Ru at the Σ5 (210)[001] symmetric tilt grain boundary in bcc W, solute coverage 1.11 atoms/nm² / r²SCAN (remark: this method missed its lab check) / segregation energy from its most stable site in bulk W (negative if bound) (most stable site) -1.47 eV
Si diffusion along the coincidence interface of W(110) with N-terminated TiN(111), matched at 14:13 surface cells, rotated by 0.8°, TiN strained by 0.8% and -2.2% / RPBE (remark: the same calculation in r2SCAN missed its lab check; an idealized interface) / segregation energy from its most stable site in bulk W (negative if bound) -0.40 eV